Computed values

| compound | system | method | remark | result |
|---|---|---|---|---|
| polar Pca2₁ phase of Hf0.25Zr0.75O2 with 6.25 cat.% Ge | σ = 0, single SQS configuration, Zr23Hf7Ge2O64 | DFT-LDA | not checked against measurements | calculated band-gap energy (counting any defect levels) 3.70 eV |
| Zr-doped orthorhombic Pbcn HfO2 with 75% of cation sites doped | σ = 0, single SQS configuration, Zr24Hf8O64 | r2SCAN meta-GGA | - | calculated band-gap energy (counting any defect levels) 5.05 eV |
| polar orthorhombic (Pca21) ZrO2 with Ga on 12.5% of the cation sites and F on 6.25% of the anion sites | stress-free, one quasi-random Zr28Ga4O60F4 cell | HSE06 hybrid DFT | not checked against measurements | calculated band-gap energy (counting any defect levels) 5.67 eV |
| GaN (wurtzite), Sc content 8.33% of cation sites | (0001) epitaxial film, -2% biaxial strain, alloy modeled by one Ga44Sc4N48 SQS | DFT-LDA | the same calculation in HSE06 missed its lab check | calculated band-gap energy (counting any defect levels) 2.40 eV |
| ZrO2 with the monoclinic P21/c structure and 18.8% cationic substitution by Sn | σ = 0, single SQS configuration, Zr26Sn6O64 | HSE06 on r²SCAN+rVV10 geometries | not checked against measurements | calculated band-gap energy (counting any defect levels) 5.01 eV |
| Zn/Hf co-doped zinc-blende AlN (8.33% Zn and 8.33% Hf, as fractions of cation sites) | σ = 0, single SQS configuration, Al40Zn4Hf4N48 | DFT (PBEsol) | the same calculation in HSE06 missed its lab check | calculated band-gap energy (counting any defect levels) 1.92 eV |
| (La,Sc):Hf0.5Zr0.5O2, tetragonal P42/nmc, 6.25% La plus 6.25% Sc cation-site substitution with compensating vacancies on 3.12% of O sites | σ = 0, single SQS configuration, Hf14Zr14La2Sc2O62 | HSE06 on r²SCAN+rVV10 geometries | not checked against measurements | calculated band-gap energy (counting any defect levels) 5.54 eV |
| (110)-oriented SrTiO3/BaTiO3 perovskite superlattice | Pm structure, 3/1 cation layers per period, no external stress | r²SCAN+rVV10 | not checked against measurements | calculated band-gap energy 2.38 eV |
| monoclinic HfO2, space group P21/c | ε_xx = ε_yy = +3% referred to the polar phase's (011) plane, this phase's own lowest-energy orientation | DFT-LDA | not checked against measurements | calculated band-gap energy 4.03 eV |
| HfO2 in the tetragonal P42/nmc structure with Sc replacing 6.25% of the cations, charge-balanced by vacancies on 1.56% of the O sites | coherent with the (001) plane of the polar phase at -3% biaxial strain, in its own most stable orientation, one SQS supercell (Hf30Sc2O63) | HSE06 on r²SCAN+rVV10 geometries | not checked against measurements | calculated band-gap energy (counting any defect levels) 5.65 eV |
| (100) TiO2/SnO2 SL (anatase) | 1 and 1 cation planes in turn, stress-free, space group Pmma | r²SCAN+rVV10 | not checked against measurements | calculated band-gap energy 2.51 eV |
| monoclinic (P21/c) ZrO2 with Ce on 6.25% of the cation sites | clamped to the polar phase's (111) plane at +3% biaxial strain, in its own lowest orientation, one quasi-random Zr30Ce2O64 cell | HSE06 on r²SCAN+rVV10 geometries | not checked against measurements | calculated band-gap energy (counting any defect levels) 4.19 eV |
| t-HfO2 (space group P42/nmc) with uncompensated vacancies on 1.56% of the O sublattice | variable-cell relaxation to zero stress, Hf32O63 supercell | HSE06 on r²SCAN+rVV10 geometries | not checked against measurements | calculated band-gap energy (counting any defect levels) 2.62 eV |
| rutile TiO2–SiO2 with (100) superlattice ordering | 3 cation layers alternating with 3, no applied stress, P2/m space group | r²SCAN+rVV10 | not checked against measurements | calculated band-gap energy 1.86 eV |
| O-deficient, In-doped monoclinic ZrO2 (P21/c), 12.5% of cation sites holding In and 3.12% of O sites empty for charge neutrality | σ = 0, single SQS configuration, Zr28In4O62 | DFT-LDA | not checked against measurements | calculated band-gap energy (counting any defect levels) 3.46 eV |
| polar orthorhombic (Pca21) HfO2 with Lu on 12.5% of the cation sites and compensating vacancies on 3.12% of the O sites | stress-free, one quasi-random Hf28Lu4O62 cell | HSE06 hybrid DFT | not checked against measurements | calculated band-gap energy (counting any defect levels) 5.44 eV |
| ZnO in the B4 (wurtzite) structure | (0001) epitaxial film, +1% biaxial strain, polarization reversal of 48 formula units along the lowest path found without constraints | HSE06 on r²SCAN+rVV10 geometries | - | calculated band-gap energy (at the transition state) 2.59 eV |
| gadolinium- and silicon-doped Pca2_1 Hf0.5Zr0.5O2 with the two dopants on 6.25% and 3.12% of the cation sites respectively and 1.56% of the O sites vacant for charge compensation | mechanically free, single SQS configuration Zr15Hf14Gd2SiO63, uniform polarization flip, spacer layers turn polar and polar layers turn into spacers | HSE06 on r²SCAN+rVV10 geometries | includes an atom's hop to another site; 4f levels left out | calculated band-gap energy (at the transition state) 5.65 eV |
| Ge-doped monoclinic Hf0.5Zr0.5O2 (P21/c) with 6.25% of cation sites doped and uncompensated O vacancies on 1.56% of O sites | σ = 0, single SQS configuration, Hf15Zr15Ge2O63 | DFT-LDA | not checked against measurements | calculated band-gap energy (counting any defect levels) 2.39 eV |
| zinc blende AlN with B on 2.08% of the cation sites | stress-free, one quasi-random Al47BN48 cell | DFT-LDA | the same calculation in HSE06 missed its lab check | calculated band-gap energy (counting any defect levels) 3.22 eV |
| planar-constrained hexagonal h-Al0.67Sc0.33N with 8.33% of the cations replaced by Ga | σ = 0, single SQS configuration, Al28Sc16Ga4N48 | r2SCAN meta-GGA | the same calculation in HSE06 missed its lab check | calculated band-gap energy (counting any defect levels) 2.01 eV |
| the 180° domain wall on (21-30) in wurtzite AlN | an IDB* with a kink every 2½ cells, whose step moves those kinks, at +5% biaxial strain across the polar axis | HSE06 on r²SCAN+rVV10 geometries | not checked against measurements; small changes of the gap are unreliable | calculated band-gap energy (of a single domain, on the supercell's k-mesh) 4.60 eV; calculated band-gap energy (with the walls, on the supercell's k-mesh) 4.51 eV; E_VBM − E_VBM(single domain) 0.06 eV; conduction band edge relative to a single domain's -0.03 eV |
| tetragonal (P42/nmc) Hf0.5Zr0.5O2 with Al on 6.25% of the cation sites, Gd on 6.25% of the cation sites and compensating vacancies on 3.12% of the O sites | stress-free, one quasi-random Hf14Zr14Al2Gd2O62 cell | HSE06 hybrid DFT | not checked against measurements; the tetragonal cell is distorted, and is tetragonal only on average; 4f levels left out | calculated band-gap energy (counting any defect levels) 5.66 eV |
| polar Pca2₁ phase of ZrO2 with 3.12 cat.% Ca and compensating vacancies on 1.56% of O sites | (001) epitaxial film, -2% biaxial strain, alloy modeled by one Zr31CaO63 SQS, polarization reversal of 32 formula units along the lowest path found without constraints | HSE06 on r²SCAN+rVV10 geometries | - | calculated band-gap energy (at the transition state) 5.49 eV |